{"formula": "Ca2BaO3", "sg": "#71", "xc": "MS0", "cell volume per atom [Å³/atom]": 17}
{"formula": "Mg2SeTe", "sg": "#122", "xc": "DFT-LDA", "cell volume per atom [Å³/atom]": 29}
{"formula": "vacancy-ordered double perovskite cesium hexabromostannate", "xc": "PET-OMat-S (machine-learned potential)", "cell volume per atom [Å³/atom]": 40}
{"formula": "MgSr5S6", "sg": "#12", "xc": "HSE06 hybrid DFT", "cell volume per atom [Å³/atom]": 26}